crystal & space group & theory & widening of HSE06's gap by G0W0 [eV] \\
\hline
trigonal AlSiCN & P3m1 & derived from G0W0@HSE06 & 0.77 \\